Relaxed structures from a DFT study of interstitial H near the interface of amorphous Al2O3 on amorphous Si3N4

They can include metastable forms and reference structures, such as a clean host or a free molecule. Learned potentials proposed many of the starting structures, and made any amorphous part.

A periodic cell (Al104HN144O156Si108, net moment 1 μB), relaxed in HSE06:
513
Lattice="11 11 0 -11 11 0 0 0 22.616" pbc="T T T"
Si 0.88 6.199 0.143
Si 0.879 17.183 0.145
O 0.11 4.741 0.228
N 4.563 4.863 0.234
Si -5.156 12.094 0.224
Si 5.848 12.125 0.221
N -4.319 13.61 0.217
N 6.622 13.668 0.211
O 0.143 15.723 0.237
N 4.535 15.833 0.266
N -0.248 1.916 0.411
N 0.107 10.231 0.437
N -0.279 12.915 0.408
N 0.152 21.23 0.447
O 0.011 7.519 0.512
O 0.043 18.526 0.518
Si -0.873 8.883 0.713
Al 1.993 9.886 0.743
Si 6.006 15.187 0.75
Si -0.847 19.879 0.713
N 2.284 3.228 0.778
Al -8.974 9.895 0.77
N 2.295 14.201 0.778
Al -2.261 13.382 0.927
Al -2.207 2.358 0.959
Si -7.852 12.753 1.035
Si -5.278 14.845 0.988
O -2.46 11.565 1.115
O 8.635 11.554 1.107
Si 3.172 12.721 1.069
Si 3.181 4.622 1.24
N 2.209 6.027 1.167
N 2.21 17.017 1.175
N 1.96 11.602 1.323
Si 3.154 15.595 1.272
Si 3.309 7.318 1.403
N -4.135 9.132 1.392
N 6.913 9.119 1.386
N -9.01 11.613 1.397
Si 3.32 18.289 1.399
Si 0.303 0.649 1.513
Si 0.292 11.653 1.507
N -2.263 17.061 1.642
N -2.213 6.018 1.656
N -5.025 11.543 1.839
N 6.102 11.575 1.804
N -8.484 8.664 2.023
N 2.472 8.674 2.017
Si -3.549 10.702 2.002
Si 7.524 10.688 1.982
N -4.561 4.641 2.334
N -1.514 8.981 2.26
H -6.148 13.43 2.302
N -1.494 19.99 2.259
N -6.298 6.963 2.382
N 4.677 7.004 2.409
N -4.587 15.649 2.354
Si -5.125 8.293 2.534
Si 5.843 8.348 2.523
N 4.044 12.852 2.545
Si -2.321 7.463 2.619
N -6.976 12.868 2.622
Si -2.875 15.748 2.627
Si -2.377 18.5 2.607
N -2.162 3.152 2.683
Si -2.849 4.731 2.658
N -2.193 14.165 2.665
N 3.68 4.48 2.971
Si 4.915 11.395 3.032
N 3.682 15.46 2.963
N -0.055 0.297 3.146
N 4.815 9.595 3.104
Si -6.175 11.271 3.133
N -0.096 11.317 3.139
Si 5.105 5.476 3.177
N -6.142 9.492 3.222
Si 5.103 16.424 3.162
N -3.886 7.43 3.335
N 7.069 7.487 3.354
Si -7.798 9.21 3.484
Si 3.173 9.293 3.452
Si -1.322 10.13 3.579
Si 9.704 10.118 3.588
N -2.934 10.777 3.639
N 8.104 10.782 3.635
Si 3.362 13.916 3.711
Si -7.688 13.999 3.789
N -8.066 10.929 3.886
N 2.822 10.945 3.896
N 1.675 2.487 3.982
N -1.471 7.2 4.032
Si -9.634 11.805 4.031
N 1.675 13.502 3.967
N -1.549 18.209 4.041
N 0.37 4.905 4.137
Si 1.314 11.833 4.052
N 0.354 15.932 4.122
Si -2.143 3.103 4.439
N -2.569 4.965 4.444
Si -2.156 14.118 4.418
N -2.581 15.972 4.431
N 5.616 11.712 4.545
N -5.398 11.732 4.562
Si -0.837 5.808 4.694
Si -3.766 6.407 4.713
Si -0.868 16.817 4.675
Si -3.759 17.434 4.707
N -5.306 5.623 4.787
N -5.306 16.648 4.799
Si 0.693 3.553 4.999
Si -3.787 11.445 4.984
Si 7.222 11.437 4.971
Si 0.697 14.57 4.967
N -8.265 8.777 5.123
N 2.75 8.796 5.113
N -0.978 9.504 5.154
N -0.955 20.493 5.158
N -3.33 13.202 5.289
N 7.679 13.192 5.292
N 4.017 13.783 5.341
N -6.987 13.81 5.371
N -0.775 2.789 5.507
N -0.78 13.8 5.484
Si -1.657 7.963 5.567
Si -8.244 10.471 5.606
Si 2.705 10.494 5.587
N -9.802 11.198 5.645
Si -1.674 18.97 5.587
N 1.151 11.242 5.682
Si -6.105 12.409 5.917
Si 4.887 12.383 5.891
N -3.358 7.471 5.979
N -3.369 18.472 6.001
N -0.743 6.675 6.213
N -0.747 17.679 6.2
N -3.8 10.309 6.345
N 7.22 10.311 6.337
Si -0.106 21.407 6.343
Si 5.197 5.537 6.424
Si -0.135 10.416 6.352
Si 5.19 16.514 6.415
N 1.492 3.718 6.526
Si 2.948 7.836 6.482
N 1.486 14.721 6.507
Si 2.94 18.812 6.489
N -7.177 11.289 6.628
N 3.806 11.278 6.613
Si 3.161 3.452 6.724
N -6.38 7.226 6.712
N 4.624 7.242 6.721
Si 3.156 14.43 6.687
Si -3.818 13.916 6.81
Si 7.174 13.898 6.81
N -1.271 11.508 7.042
N 9.762 11.5 7.04
N 3.777 15.944 7.048
N 3.784 4.964 7.064
Si -3.809 8.664 7.076
Si 7.187 8.671 7.085
Si -0.966 2.165 7.18
N 1.842 6.734 7.241
N 6.043 12.635 7.177
N -4.948 12.651 7.189
Si -0.969 13.171 7.159
N 1.838 17.72 7.239
N -4.723 15.387 7.262
N 6.279 15.378 7.259
Si -2.642 10.694 7.547
Si 8.38 10.693 7.537
Si 0.164 6.505 7.58
N 0.442 9.422 7.618
Si 0.156 17.494 7.568
N 0.458 20.418 7.615
N -2.219 9.001 7.677
N 8.793 8.996 7.665
N -2.383 2.871 7.826
N -7.809 8.98 7.824
N 3.185 8.983 7.837
N -2.378 13.886 7.82
N -7.504 13.525 8.138
N 3.487 13.519 8.12
Si 0.871 14.917 8.133
Si 0.87 3.924 8.151
Si -6.441 7.991 8.232
Si 4.555 8.005 8.24
Si -7.47 11.833 8.231
Si 3.523 11.826 8.213
Si 2.931 16.825 8.245
Si 2.932 5.845 8.254
N 0.25 2.378 8.482
N -0.311 5.072 8.479
N -4.815 8.418 8.549
N 0.248 13.374 8.469
N -0.312 16.065 8.471
N 6.182 8.435 8.556
Si -0.841 8.861 8.618
Si -9.17 9.647 8.629
Si 1.821 9.649 8.629
Si -0.831 19.857 8.612
N -8.954 11.318 8.817
N 2.043 11.316 8.817
Si -4.735 12.122 8.83
Si 6.262 12.108 8.814
N -0.33 7.366 8.975
N 7.621 11.048 9.038
Si -4.963 15.072 9.035
Si 6.032 15.061 9.031
N -0.325 18.361 8.966
N 2.147 4.597 9.077
N -3.389 11.052 9.052
N 2.142 15.589 9.072
N 3.822 6.889 9.392
N -6.228 11.485 9.381
N 4.769 11.475 9.366
N 3.82 17.88 9.381
Si -2.717 3.241 9.484
Si -2.708 14.253 9.479
Si 3.262 3.431 9.604
N -3.503 4.807 9.588
N 6.694 13.547 9.566
N -4.298 13.56 9.574
Si 3.257 14.42 9.589
N -3.495 15.82 9.581
Si 1.186 1.532 9.685
Si 1.181 12.532 9.677
Si -0.42 6.034 9.959
N -1.084 9.796 9.97
N -6.334 15.314 10.006
N 4.66 15.306 9.998
Si -0.415 17.028 9.951
N -1.077 20.794 9.963
Si -4.805 8.438 10.287
Si 6.194 8.444 10.291
N 1.603 9.147 10.263
N 1.61 20.144 10.26
Si -2.616 10.331 10.435
Si 8.39 10.329 10.426
N 2.336 2.448 10.634
N 2.335 13.443 10.628
Al -7.926 8.117 10.694
Al 3.07 8.127 10.699
N -1.656 3.071 10.822
O -4.702 6.748 10.84
O 6.301 6.755 10.84
N -6.298 9.104 10.831
N 4.704 9.108 10.843
N -1.653 14.074 10.82
Si -3.337 5.739 10.906
O -1.789 6.184 10.925
Si -6.414 10.847 10.949
Si 4.584 10.852 10.94
Si -3.332 16.747 10.901
O -1.782 17.186 10.922
N 0.276 0.832 10.978
Al 4.569 5.816 11.039
Si 0.299 10.047 10.955
N 0.272 11.835 10.976
Al 4.57 16.805 11.037
Si 0.304 21.044 10.951
O 0.714 5.92 11.072
O 0.718 16.915 11.067
N -3.526 9.05 11.198
N 7.481 9.051 11.193
Si -1.159 1.6 11.566
Si -1.16 12.603 11.566
N -2.345 11.432 11.674
N 8.657 11.43 11.665
O 3.433 6.909 11.943
O -7.742 11.111 11.925
O 3.26 11.11 11.925
O 3.439 17.901 11.939
N -5.32 11.429 12.13
N 5.681 11.436 12.117
Al -8.343 12.761 12.313
Al 2.65 12.76 12.311
Al -1.769 4.004 12.424
O -3.333 4.98 12.444
O -0.018 9.581 12.424
Al -1.769 15.01 12.42
O -3.333 15.982 12.435
O -0.014 20.575 12.418
O 4.964 5.185 12.8
Al 0.944 5.806 12.771
O 4.966 16.176 12.804
Al 0.942 16.803 12.766
Al -3.641 11.314 12.897
Al 7.358 11.311 12.885
Al -3.697 8.471 12.979
Al 7.309 8.469 12.973
O -7.007 13.772 13.084
O 3.989 13.771 13.083
O -1.187 2.325 13.179
O -1.186 13.332 13.18
O -0.427 4.704 13.258
O -0.432 15.711 13.259
O 1.996 4.452 13.353
Al -6.243 10.239 13.406
Al 4.749 10.239 13.388
Al -5.653 12.758 13.437
Al 5.346 12.755 13.427
O 1.989 15.448 13.355
O -4.834 7.245 13.472
O 6.17 7.248 13.47
Al -6.695 7.253 13.469
Al 4.308 7.256 13.47
O 1.434 1.712 13.709
O 1.127 7.194 13.72
Al -1.07 9.736 13.714
O 1.428 12.711 13.712
O 1.142 18.194 13.707
Al -1.062 20.727 13.712
Al -4.506 5.498 13.822
O -2.125 8.28 13.81
Al -4.502 16.499 13.813
O -2.118 19.274 13.802
Al 0.643 3.372 13.92
Al 3.691 4.413 13.943
O -7.065 8.861 13.903
O 3.938 8.862 13.91
O -4.381 9.855 13.903
O 6.624 9.855 13.886
O -3.92 12.785 13.923
O 7.081 12.781 13.917
Al 0.63 14.369 13.922
Al 3.682 15.408 13.94
O 8.748 10.914 14.248
O -2.261 10.919 14.258
O -6.518 11.588 14.488
O 4.478 11.586 14.475
O 3.812 6.175 14.775
Al -2.2 12.721 14.848
Al 8.803 12.717 14.836
O 3.822 17.172 14.78
O 0.272 9.873 14.885
O 0.284 20.866 14.88
Al 0.872 8.208 15.022
Al -10.001 11.539 15.046
Al 0.89 19.201 15.015
O -3.138 5.981 15.088
Al 0.993 11.542 15.056
O -5.044 15.288 15.136
O -3.126 16.972 15.067
O 5.963 15.29 15.155
Al -2.189 7.436 15.41
Al -2.176 18.423 15.4
O -2.249 3.429 15.486
O -2.252 14.428 15.497
Al -3.532 10.278 15.571
Al 7.477 10.268 15.552
O -0.493 1.262 15.707
O 0.562 3.573 15.692
O 3.394 3.691 15.66
O -0.504 12.263 15.715
O 0.554 14.568 15.695
O 3.392 14.689 15.66
O -0.48 7.405 15.964
O -0.464 18.402 15.954
O -8.666 11.132 16.107
O 2.336 11.134 16.107
Al -3.528 4.579 16.188
Al 3.09 6.776 16.229
O 2.188 8.294 16.193
Al -6.745 11.273 16.208
Al 4.261 11.265 16.195
Al -3.538 15.581 16.178
Al 3.107 17.764 16.242
O 2.206 19.283 16.191
O -2.9 8.783 16.341
O 8.113 8.776 16.325
O 6.036 10.703 16.426
O -2.844 11.879 16.433
O 8.171 11.874 16.426
O -4.973 10.699 16.459
Al -6.04 14.479 16.512
Al 4.955 14.47 16.504
Al -0.928 3.581 16.643
O 1.747 5.693 16.595
O 1.758 16.687 16.593
Al 1.984 3.943 16.695
Al -0.935 14.579 16.662
Al 1.977 14.934 16.692
O -6.124 12.774 16.89
O 4.885 12.768 16.879
Al 0.162 6.299 17.186
Al 0.174 17.298 17.185
O -1.221 5.192 17.335
Al -8.67 9.72 17.26
Al 2.332 9.727 17.268
Al -4.387 12.33 17.302
Al 6.618 12.306 17.284
O -1.204 16.198 17.331
Al -1.091 11.82 17.368
Al 9.917 11.817 17.354
O -4.205 14.217 17.352
O 6.821 14.196 17.354
O -4.219 16.695 17.513
O -4.205 5.676 17.567
O 4.139 6.851 17.629
O -7.024 10.121 17.592
O 3.986 10.121 17.586
O 4.152 17.823 17.655
O -1.401 2.496 17.96
O -1.42 13.494 17.978
O -1.436 10.198 18.057
O 9.563 10.201 18.051
O -6.471 15.179 18.088
O 4.551 15.156 18.096
Al -5.152 6.975 18.234
Al 5.842 6.993 18.182
Al -2.796 8.972 18.233
Al 8.21 8.959 18.217
O 1.498 3.427 18.312
O -4.642 8.612 18.308
O 6.367 8.624 18.285
O 1.514 14.417 18.312
O 0.485 0.813 18.37
O 0.482 11.812 18.358
O 1.341 9.277 18.605
Al -5.58 10.113 18.622
Al 5.415 10.105 18.638
O 1.333 20.269 18.59
Al 6.306 15.328 18.745
O 0.795 6.449 18.806
O -2.044 7.447 18.823
O -4.297 11.401 18.845
O 6.705 11.389 18.835
Al -4.707 15.391 18.759
O 0.817 17.441 18.805
O -2.013 18.454 18.806
Al 3.676 6.224 19.275
Al -0.025 10.298 19.285
Al 3.654 17.224 19.296
Al -0.028 21.286 19.269
Al 1.48 1.924 19.422
Al -1.819 5.773 19.375
Al 1.471 12.915 19.424
Al -1.792 16.779 19.377
Al -1.791 3.156 19.517
Al -1.828 14.166 19.539
O -3.075 15.503 19.547
O -3.087 4.467 19.602
O -7.732 12.807 19.703
O 3.261 12.789 19.707
Al -6.982 14.39 19.652
Al 4.011 14.368 19.653
O -0.659 4.474 19.764
O -5.634 6.155 19.836
O 5.393 6.155 19.76
O -0.652 15.459 19.759
Al 1.097 4.822 19.913
Al 1.274 7.829 19.857
Al 1.095 15.802 19.93
Al 1.271 18.819 19.858
O 2.937 4.808 19.969
O 3.087 7.712 19.992
O 2.943 15.793 19.978
O 3.084 18.729 19.994
O 8.016 9.449 20.071
O -2.993 9.463 20.081
O -6.484 10.171 20.154
O 4.516 10.16 20.162
O 5.699 14.423 20.191
O -5.309 14.456 20.192
Al -3.113 11.325 20.31
Al 7.903 11.286 20.292
O -0.143 8.789 20.402
O -1.222 11.283 20.447
O -2.924 13.127 20.401
O 8.119 13.082 20.353
O -0.122 19.8 20.406
O 9.798 11.261 20.452
Al -1.794 8.186 20.598
Al -1.771 19.189 20.593
O -9.578 11.539 20.716
O 1.393 11.515 20.695
O 1.037 3.15 20.915
Al -7.669 11.353 20.95
O 1.044 14.132 20.918
Al 3.321 11.334 20.961
O -1.915 6.45 21.082
O -1.831 17.472 21.073
O 1.128 6.32 21.153
Al -6.89 8.707 21.171
Al 4.111 8.688 21.177
Al 7.223 14.399 21.213
O 1.145 17.314 21.155
Al -3.815 14.536 21.282
O 5.923 8.101 21.447
O -5.083 8.088 21.462
Al -0.056 0.504 21.696
Al -0.074 11.52 21.696
Al -5.666 6.327 21.839
O -4.273 11.027 21.799
O 6.765 11.057 21.793
Al 5.41 6.305 21.86
O -8.097 9.782 21.91
O 2.863 9.752 21.877
O -4.1 16.325 21.994
O -4.154 5.255 22.21
Al -3.942 9.225 22.187
Al 7.066 9.231 22.174
O -2.203 3.722 22.276
O -2.142 8.764 22.285
O -2.202 14.775 22.297
O -2.113 19.788 22.278
N -6.81 12.213 22.41
N 4.198 12.18 22.408
Al -2.272 5.476 22.516
O -7.073 7.442 22.481
O 3.953 7.461 22.506
Al -2.378 16.531 22.487
Si 0.783 3.259 22.564
Si 0.788 14.239 22.575
